compound & symmetry & functional & result \\
\hline
GeSi$_4$C$_5$ & No. 156 & HSE06@PBE & computed band-gap energy 2.68 eV \\
VTaN$_2$ & No. 156 & PET-MAD-S 1.6 (machine-learned potential) & formation energy per atom -1.00 eV atom⁻¹ \\